hexagonal EuB2O3F2 (P63cm) by r2SCAN (remark: the magnetic order is undecided) -> maximum local moment m_max 6.81 μB, magnetisation μ_0M 1.03 T, magnetic energy difference ΔE = E_other − E_FM (lowest-energy other order) 0.0 meV per magnetic atom
Heusler Ni2ZrIn (Fm-3m) by r2SCAN -> shear modulus 59 GPa, E 157 GPa